Computed values

Ge<sub>4</sub>As<sub>7</sub>N (#146) by vdW-DF2 => energy of formation 0.3 eV per atom
CaPbSn2Te4 (P2/m) by GGA-PBEsol => energy of formation -0.6 eV per atom
Mg<sub>2</sub>ScPt<sub>3</sub> (#123) by MACE-MPA-0 (machine-learned potential) => energy of formation -1.0 eV per atom
La2Cu3Ge (Pmm2) by r²SCAN => energy of formation -0.4 eV per atom